Calculated properties

At the r2SCAN+rVV10 level, the reaction N-Zr(NMe2)3* + NH3 + NH3 → N-Zr(NH2)(NMe2)2* + HNMe2 + NH3 (co-reactant's ligand exchange; following N-H* + Zr(NMe2)4 → N-Zr(NMe2)3* + HNMe2; the grafted Zr is bonded to one NH and one NH2 of the surface) on β-Si3N4(0001) (NH2: 6.0/nm², NH: 6.0/nm²) (simulation cell of area 1.50 nm²) (remark: charges from the smooth valence density) shows a Bader charge on the reacting Zr atom in the transition state of 2.42 e.